Calculated properties

Q: What does GGA-PBEsol give for Co at the (11-22)[1-100] symmetric tilt grain boundary in hcp Ru (one solute atom per 0.95 nm²) (remark: the same calculation in r2SCAN missed its lab check)?
A: The minimum segregation energy over all sites, relative to a substitutional site in bulk Ru (negative if bound) is -0.10 eV.